Calculated properties

AM05 gives L12 MnPt3 in Pm-3m (spins up-up-down-down) (remark: doubtful) an energy difference ΔE with respect to the FM-initialised solution of 12.50 meV per Mn atom.
r2SCAN gives Hf4Pt3Ag in Pm, no. 6 a formation enthalpy of -0.88 eV atom⁻¹.
N12 predicts that chalcopyrite ZnSnAs2 in I-42d (-1.5% biaxial strain in the (001) plane) has a strain-induced change in total energy of 3.409 meV atom⁻¹ and a mean biaxial stress (tension positive) of -1.410 GPa.
HSE12s predicts that V2Rh2In in I4/mmm (on the lattice of Ta2Rh2In) has a theoretical energy gap of 0.00 eV.
optB88-vdW predicts that LaScAl2O6 in P-3m1 (+1% uniaxial strain along [11-20]) has an atomic volume of 12.2 Å³ per atom.
HSE06 gives Mn5CuGe2 in Amm2, no. 38 (uniaxial strain ε = -2% along [010]) a N(E) within ~0.2 eV of EF of 0.378 states/eV per atom, a spin polarization around the Fermi energy of -43.61 % and a highest spin magnetic moment among all atomic sites of 4.062 Bohr magnetons.
PBEsol predicts that Mg2PbZnS4 in P3m1, no. 156 (remark: without LO-TO splitting) has a maximum zone-center phonon frequency (no LO-TO splitting) of 362 1/cm.
HSE06 predicts that Ca2IrBiO6 in R-3, no. 148 (remark: doubtful: the run may have ended in a false, metastable or unconverged electronic or spin state) has a lowest ω_opt(Γ) (< 0 if imaginary) of 124.9 1/cm.
PBEsol gives LaNiAs in P63/mmc a formation enthalpy of -1.10 eV atom⁻¹.
mBEEF gives CO2-III in Cmce (remark: doubtful: it includes the strain energy of another functional's geometry) a formation enthalpy of -1.43 eV atom⁻¹.
r2SCAN gives LaLuO3 in P3m1, no. 156 (under biaxial strain of +0.8% in the (11-20) plane) a directionally averaged hole effective mass (harmonic mean) of 1.230 m₀.
HSE12 predicts that Al2TeSe2 in P1, no. 1 has a theoretical energy gap of 3.20 eV.
r2SCAN predicts that Ba2Al7Sn in P-4m2, no. 115 has a ρ of 3.937 g cm⁻³, a mean nearest-neighbour distance of 2.890 Å, a lattice constant a of 4.689 Å, a length of lattice vector c of 11.17 Å and an avg. 1NN shell distance (Al site) of 2.746 Å.
HSE06 predicts that La3Zn4Si2 in P-62m, no. 189 has an atomic volume of 22.2 Å³ per atom.
r2SCAN gives Ca2Bi2O7 in C2/m (remark: doubtful) a directionally averaged hole effective mass (harmonic mean) of 2.629 m₀.
r2SCAN predicts that Hf2Mn3Ga in R-3m, no. 166 (P = 10 GPa) has a dilatation ΔV/V of -4.524 %.